Computed values

Si$_{0.5}$Ge$_{0.5}$(100)(2×1) with one Cl per dimer atom, etch step H(g) → H (on the site's own Si), with the surface's Si-Ge parted (the first reaction of H• near the Si-Ge back bond of (*Ge)(*GeCl)(*Si)SiCl), 1.22 nm² supercell / r²SCAN+rVV10 (remark: one random arrangement of the alloy; the saddle may be that of another motion) / interatomic Si-H distance in the activated complex (bond made by the reaction) 3.79 Å / lower bound on the imaginary frequency of the first-order saddle point 95 cm-1